DFT results

Ruddlesden–Popper NaLaTiO$_{4}$ was studied in r2SCAN+D3(BJ), where its calculated minimum direct band gap equals 3.165 eV.
Within HSE12+SOC, the (010) surface of In3Al2NP4 (space group Cm) (7.8 Å film) is found to have a calculated band-gap energy of 2.53 eV.
A neutral calcium-on-indium antisite defect ($\mathrm{Ca_{In}}$) in tetragonal Ca$_{2}$InBiN (space group P4/mmm) (30-atom cell, from the pure elements) was studied in MACE-MPA-0 (machine-learned potential), where its formation energy E$_{f}$ equals -2.00 eV.
tetragonal ordered Mg$_{0.25}$Cd$_{0.25}$Hg$_{0.25}$Zn$_{0.25}$S (space group I$\bar{4}$) was studied in HSE, where its average volume per atom equals 23.4 Å³/atom.